Calculated properties

the reaction Ni(CH2CHCH2)(Cp)* → Ni(CH2CHCH2)* + (Cp)* on Ni-terminated δ-Ni2Si(100) (axes b < a < c) precovered with 2.9 N(CH3)2 per nm² (1.05 nm² cell) was studied in harmonic transition-state theory on optB88-vdW//rev-vdW-DF2 (remark: the same calculation in rev-vdW-DF2 missed its lab check on clean surfaces' barriers; the layer rearranges into a higher form than its reference, and a lower one may exist; an adsorbate's ring lies on the surface, and has nearly left its metal; the barrier may be too high, as the path starts above the reactants' lowest state; may be too fast, as any rise to the separated fragments isn't counted), where its decadic logarithm of the forward rate coefficient in s⁻¹ at 200 °C equals 2.4, its decadic logarithm of the forward rate coefficient in s⁻¹ at 300 °C equals 4.3 and its decadic logarithm of the forward rate coefficient in s⁻¹ at 400 °C equals 5.6. Within r2SCAN+rVV10, tetragonal P42/nmc ZrO2 co-doped with V on 3.12% of cation sites and N on 1.56% of anion sites (stress-free, one quasi-random Zr31VO63N cell) (remark: not checked against measurements) is found to have a mean optical dielectric constant of 5.21. Within r2SCAN+rVV10//rev-vdW-DF2, the elementary step CH3OH* → CH3* + OH* on Ir(211) at an F precoverage of 12.8 nm⁻² (1.09 nm² cell) (remark: the same calculation in rev-vdW-DF2 missed its lab check on clean surfaces' barriers; the barrier may be far too high, as the path may not begin at the reactant's lowest pose; any barrier to entering the layer is left out) is found to have a transition-state energy relative to the gas-phase reactant of 0.38 eV. Within hybrid DFT (HSE06), the Mg–Li complex (Mg_Si–Li_i) in low quartz (SiO2) (charge 0, spin 1/2, about C1 symmetry, nucleus: Si with 4 O at 1.59 to 1.67 Å, 1.67 Å from the atom with the most spin) is found to have an integrated spin magnetization in the atom's Voronoi volume of -0.010 electrons, a PAW-sphere s spin population of the atom of -0.004 electrons, a p-orbital spin population in the atom's PAW sphere of -0.010 electrons and an integrated d spin density inside the atomic PAW sphere of -0.001 electrons. the reaction SiH3CH3* → SiH2CH3* + H* on Ni/Si-terminated NiSi(111) precovered with 1.9 Me-amd per nm² (1.54 nm² cell, Me-amd: N,N'-dimethylacetamidinate) was studied in rev-vdW-DF2 (remark: this method missed its lab check on clean surfaces' barriers; the layer rearranges into a higher form than its reference, and a lower one may exist; the search may have missed a lower arrangement of the layer), where its reverse barrier height, Eb,rev, from products at infinite separation on the surface equals 1.37 eV. aqueous cleavage of the Ge-O bond in Ge(GeH3)2(OH)-OGeH3 (cluster model of germanium's native oxide) by H3PO4 (3 further explicit waters, etchant at 1 mol/L, associative path) was studied in ωB97M-V/C-PCM//B3LYP-D4 (remark: this method missed its lab check), where its maximum Gibbs energy rise from the reactants or any minimum to a later transition state at 25 °C equals 68.6 kJ/mol and its log10 of the pseudo-first-order Eyring rate constant per bond in s⁻¹ at 25 °C and 1 mol/L etchant equals 0.8. An O atom (bonded to 3 Ga; 3.08 Å from the defect) at interstitial H (charge -1; as H on metal; nearest metals Ga at 1.7 Å, Ga at 1.9 Å, In at 3.3 Å, Ga at 3.4 Å and Ga at 3.4 Å) in a-InGaO (In:Ga = 1:2) was studied in LAK on r2SCAN geometries (remark: such values missed their lab check; a learned potential made the glass; usually not the lowest form at this charge), where its electric quadrupole coupling constant C_Q of the O-17 nucleus equals 5.02 MHz. Within LAK with a full core hole on r2SCAN geometries, an O atom (of a hydroxyl; neighbours Zn at 1.91 Å (which has 3 O), Zn at 1.95 Å (4 O); H at 0.968 Å; 0.97 Å from the defect) at interstitial H (charge +1; as a hydroxyl; nearest metals Zn at 2.5 Å, Zn at 2.6 Å, Ga at 3.3 Å, Zn at 3.4 Å and In at 3.4 Å) in InGaZnO4 in a low-density amorphous state at 5.24 g/cm³ (1 eV broadening, energy scale calibrated to ZnO's measured peak) (remark: such values missed their lab check; a learned potential made the glass; includes a lasting rearrangement of the glass) is found to have an O K-edge absorption onset at a cross section of 0.25 Mb of 533.08 eV, an O K-edge XAS intensity-weighted average energy (IWAE, 528–548 eV) of 539.13 eV, an energy of the 1st of 2 peaks in the oxygen K-edge X-ray absorption spectrum of 536.2 eV and an energy of the 2nd of 2 peaks in the O K-edge XANES of 540.8 eV. Within harmonic transition-state theory on r2SCAN+rVV10//rev-vdW-DF2, loss of the cyclo-CCHCHCHCH ligand from Mo(cyclo-CCHCHCHCH)(CO)2(NO)* to the Mo(321) surface, leaving Mo(CO)2(NO)* (remark: the same calculation in rev-vdW-DF2 missed its lab check on barriers; an adsorbate's ring lies on the surface, and has nearly left its metal) is found to have a decadic logarithm of the forward rate coefficient in s⁻¹ at 200 °C of -1.4, a decadic logarithm of the forward rate coefficient in s⁻¹ at 300 °C of 1.1 and a decadic logarithm of the forward rate coefficient in s⁻¹ at 400 °C of 2.9. A Te substitutional on O (Te_O) in c-In2O3 (net spin 1 μB at charge +5 and 0 μB at charge +4) was studied in DD-r2SCAN (remark: one charge is never the lowest (negative U); it has rearranged away from the named sites; an unsure charge correction), where its ε(+5/+4) − Ev equals 0.98 eV and its Ec − ε(+5/+4) equals 2.53 eV. thermal ALD of TiSi2 on Si-terminated C49-TiSi2(021) (axes a < c < b) from Ti(N(CH3)2)2Cl2, then SiH3Cl (doses: 10 Pa for 2 s then 100 Pa for 10 s, with 5 s purges) was studied in a mean-field microkinetic model on r2SCAN+rVV10//rev-vdW-DF2 (worse than guessing on published processes) (remark: this model missed its lab check; growth from the precursor alone may be false; the model has no sink for the precursor's carbon, so any that stays limits growth; some by-products' volatility is assumed; no growth of TiSi2, with solid Si3N4 favoured; that may be false, as this functional puts deposition too far uphill), where its net number of Si atoms deposited per unit area per cycle at 100 °C equals 0.00 atoms/nm², its net number of Ti atoms deposited per unit area per cycle at 100 °C equals 0.00 atoms/nm², its net number of Si atoms deposited per unit area per cycle at 200 °C equals 0.00 atoms/nm² and its net number of Ti atoms deposited per unit area per cycle at 200 °C equals 0.00 atoms/nm². Within HSE06 on r2SCAN geometries, an O atom (bonded to 3 Ga; 2.50 Å from the defect) at interstitial H (charge -1; as a hydroxyl; nearest metals Ga at 2.4 Å, Ga at 2.4 Å, Ga at 2.5 Å, Ga at 3.0 Å and Ga at 3.2 Å) in amorphous Ga2O3 (remark: such values missed their lab check; a learned potential made the glass; metals trap two of the electrons) is found to have an electric quadrupole coupling constant C_Q of the O-17 nucleus of 4.18 MHz. Within DD-RSH-CAM, vanadium (V, which isn't a vacancy) on Hf's site in HfSiO4 (I41/amd) (remark: this method missed its lab check on levels) is found to have a no-phonon line energy for hole trapping by the defect in charge state -2 of 5.98 eV, a Franck–Condon relaxation energy on hole trapping by the -2 charge state of 1.22 eV, an avg. phonon energy (h⁺ capture at q = -2) of 77 meV, a lower bound on the HR factor for hole capture at charge -2 of 15.8, a classical nonradiative hole-trapping barrier (defect charge -2 before capture) of 4.63 eV and a vertical emission energy for radiative hole capture by the -2 state of 4.75 eV. Within r2SCAN+rVV10//rev-vdW-DF2, the Al(CH3)ClI* → Al(CH3)Cl* + I* step on Al-terminated D0₂₃-ZrAl3(110) (remark: the same calculation in rev-vdW-DF2 missed its lab check; no saddle, as the path falls straight to the products; the top lies below the separated reactants or products) is found to have a barrier along the proposed path, relative to the adsorbed reactant of -0.09 eV and a maximum energy along the proposed reaction path, relative to the gas-phase reactant of -2.21 eV. (La, Nb):HfO2, antipolar orthorhombic Pbca, La/(all cations) = 6.25%, Nb/(all cations) = 6.25% (clamped to the polar phase's (001) plane at -2% biaxial strain, in its own lowest orientation, one quasi-random Hf28La2Nb2O64 cell) was studied in r2SCAN+rVV10, where its CN_eff(La) equals 6.9, its average bond length of La equals 2.370 Å, its CN_eff(Hf) equals 6.8, its average bond length of Hf equals 2.136 Å, its CN_eff(Nb) equals 6.6 and its average bond length of Nb equals 2.053 Å. A freestanding 0.71-nm-thick (0001)-oriented thin film of hexagonal WC (P-6m2, no. 187) (5 atomic layers, both faces W-terminated, with 6.8 O atoms/nm² adsorbed in an ordered layer on the top face) was studied in RPBE on rescaled r2SCAN geometries, where its N(EF) per atom of the conductor equals 0.270 states/(eV atom). Within HSE06-D3(BJ)//r2SCAN+rVV10, the etch step (*Ge)2(*GeH)Ge(OH) + H2O(g) → (*Ge)2Ge(OH)2 + *GeH2 (H2O breaking the Ge-Ge dimer bond) on Ge(100)(2×1) with two H atoms per dimer (one on each Ge) (1.28 nm² cell) (remark: not checked against measurements) is found to have a reactant adsorption energy (negative if bound) of -0.46 eV and an energy change on forming the product from the separated reactants of -0.15 eV. Within LAK on r2SCAN geometries, an O atom (bonded to 1 In and 2 Ga at 1.86 to 2.12 Å) in amorphous oxide with a metal composition of In:Ga:Zn = 2:3:1 (defect-free, quenched sample 6) (remark: such values missed their lab check; a learned potential made the glass) is found to have an electric quadrupole coupling constant C_Q of the O-17 nucleus of 3.07 MHz. an extra Ir atom in amorphous Zr2Al2O7 (charge 0, mean over cells) was studied in DFT (r2SCAN) (remark: not checked against measurements; a learned potential made the glass), where its barrier to diffuse 10 Å from its lowest-energy site equals 2.36 eV. The Ga–vacancy complex (Ga_Hf–V_O) in ordered Hf0.5Zr0.5O2 (Pc, no. 7) (polar orthorhombic phase, Hf and Zr in alternate (001) planes, charge 0, spin 1/2, on the O site with 2 Hf and 1 Zr at a mean 2.11 Å, about C1 symmetry) was studied in DD-PBE0 on HSE06 geometries (remark: this charge is never the stable one), where its net spin magnetization summed over all Ga sites equals 0.42 electrons, its net spin magnetization summed over all Hf sites equals 0.07 electrons, its net spin magnetization summed over all O sites equals 0.41 electrons and its net spin magnetization summed over all Zr sites equals 0.10 electrons. An In atom (bonded to 4 O; 4.00 Å from the defect) at interstitial H (charge -1; as a hydroxyl; nearest metals In at 2.5 Å, In at 2.5 Å, In at 2.7 Å, Zn at 2.8 Å and In at 2.9 Å) in a-InZnO (In:Zn = 1:1) was studied in DFT (r2SCAN) (remark: such values missed their lab check, which had only other elements; a learned potential made the glass; it may ionize in a larger cell; metals trap two of the electrons, and in HSE06 such forms are almost never as stable as charge +1), where its ¹¹⁵In nuclear quadrupole coupling constant (C_Q) equals -285 MHz and its asymmetry parameter of the nuclear quadrupole interaction equals 0.66. the reaction NH3* + O* → NH2* + OH* on Al/Cu-terminated η2-CuAl(001) (axes b < c < a) was studied in harmonic transition-state theory on r2SCAN+rVV10//rev-vdW-DF2 (remark: the same calculation in rev-vdW-DF2 missed its lab check on barriers; a lower minimum lies just before the saddle), where its log10 k_fwd (s⁻¹ per site, unit coverages) at 200 °C equals 13.0, its log10 k_fwd (s⁻¹ per site, unit coverages) at 300 °C equals 13.1 and its log10 k_fwd (s⁻¹ per site, unit coverages) at 400 °C equals 13.1. Sr,Nb-codoped polar orthorhombic HfO2 (Pca2₁) with 6.25% Sr and 12.5% Nb on the cation sites (stress-free, one quasi-random Hf26Nb4Sr2O64 cell, uniform polarization reversal with the polar and spacer layers swapping roles) was studied in DFT-PBEsol (remark: the same calculation in r2SCAN+rVV10 missed its lab check; real films switch at far lower fields), where its intrinsic Ec from the steepest slope of the path (forward) equals 9.4 MV/cm and its intrinsic Ec from the steepest slope of the path (backward) equals 8.3 MV/cm. The reaction Zn-O + HF → Zn-F + H-O of one molecule with one Zn-O bond in amorphous phase of Zn2SiO4 (mean over 2 typical bonds) was studied in rev-vdW-DF2 on r2SCAN+rVV10 geometries (remark: barely checked against measurements; a learned potential made the glass; probably about 0.2 eV too low, to judge by coupled cluster on molecules; the search is unsure in glasses with a metal; many such bonds gave no path; the molecule may have easier ways to react; at some sites the attacked bond doesn't fully break; at some sites a higher saddle may lie on the way), where its saddle-point energy (isolated molecule + pristine glass taken as zero) equals 0.94 eV. polar orthorhombic (Pca21) HfO2 with Ce on 12.5% of the cation sites (clamped to the polar phase's (111) plane at -2% biaxial strain, in its own lowest orientation, one quasi-random Hf28Ce4O64 cell) was studied in r2SCAN+rVV10 (remark: not checked against measurements), where its ΔE vs. polar Pca21 film equals -0.3 meV per formula unit. The Cd–Fe complex (Cd_Ga–Fe_Ga) in hexagonal GaN (charge -1, spin 5/2, about Cs symmetry, nucleus: Cd with 4 N at 2.17 to 2.19 Å, part of the defect, 3.19 Å from the atom with the most spin) was studied in hybrid DFT (HSE06), where its integrated spin magnetization in the atom's Voronoi volume equals 0.010 electrons, its PAW-sphere s spin population of the atom equals 0.001 electrons, its p-orbital spin population in the atom's PAW sphere equals 0.005 electrons, its integrated d spin density inside the atomic PAW sphere equals 0.006 electrons and its f component of the site's PAW-sphere spin magnetisation equals 0.001 electrons. An O atom (bonded to 1 In and 3 Zn; 3.06 Å from the defect) at an O vacancy (charge +2; the missing O was bonded to 2 In and 2 Zn; nearest metals In at 2.4 Å, Zn at 2.5 Å, Zn at 2.7 Å, In at 2.8 Å and Zn at 2.9 Å) in a-InZnO (In:Zn = 1:2) was studied in HSE06 on r2SCAN geometries (remark: such values missed their lab check; a learned potential made the glass; includes a lasting rearrangement of the glass), where its electric quadrupole coupling constant C_Q of the O-17 nucleus equals -2.73 MHz. Within DFT (r2SCAN), a near-interfacial O vacancy in the am-Al2O3/ZnO(11-20) heterostructure (3.8 Å into the ZnO from interface 1, at a site bonded to 4 Zn, Fermi level at the VBM of ZnO, against O2 molecules) (remark: one site in one model; not checked against measurements) is found to have a formation energy, charge state +2 of 2.66 eV, a formation energy, charge state +1 of 3.74 eV and a formation energy, charge state 0 of 4.13 eV. Within rev-vdW-DF2, CH3CNCH2 adsorbed on the Al/Cu-terminated (101) surface of θ-CuAl2 is found to have a d(C_ads–Al_surf), shortest of 2.06 Å, a d(N_ads–Al_surf), shortest of 1.99 Å, a d(N_ads–Cu_surf), shortest of 2.17 Å, a d(C_ads–Cu_surf), shortest of 2.16 Å, a C-H bond length of the adsorbed species of 1.10 Å and a r_max(C–N), adsorbate-internal bonds of 1.46 Å. Within binary-encounter-Bethe (BEB) theory on G0W0 levels//ωB97X-D3(BJ), gaseous GaCpMe (name: (cyclopentadienyl)(methyl)gallium) (remark: not checked against measurements) is found to have a total ionization cross section at an incident electron energy of 8 eV of 0.168 Å², a total ionization cross section at an incident electron energy of 10 eV of 0.986 Å², a total ionization cross section at an incident electron energy of 12 eV of 2.09 Å², a total ionization cross section at an incident electron energy of 15 eV of 4.25 Å², a total ionization cross section at an incident electron energy of 20 eV of 8.38 Å² and a total ionization cross section at an incident electron energy of 30 eV of 14.1 Å². An O atom (bonded to 2 In and 2 Ga; 3.96 Å from the defect) at an O vacancy holding two H (charge 0; as two H on metals; the missing O was bonded to 3 In and 1 Zn; nearest metals In at 2.2 Å, Zn at 2.2 Å, In at 2.3 Å, In at 2.5 Å and Ga at 3.2 Å) in amorphous oxide with a metal composition of In:Ga:Zn = 4:1:1 was studied in DFT (r2SCAN) (remark: not checked against measurements; a learned potential made the glass; with the core hole its sign may differ), where its ΔEB(O 1s, initial state) with respect to the pristine-film O average equals 0.24 eV and its defect-induced initial-state shift in the O 1s binding energy of the same atom equals -0.05 eV. A N interstitial (N_i) in cubic C (Fd-3m, no. 227) (net spin 0 μB at charge +1 and 1 μB at charge 0) was studied in hybrid DFT (HSE06) (remark: such values missed their lab check), where its luminescence band width at 0 K for capture of an electron by the defect with charge +1 equals 0.31 eV and its 0 K emission peak width (FWHM) for capture of a VBM hole by the 0 charge state equals 0.17 eV.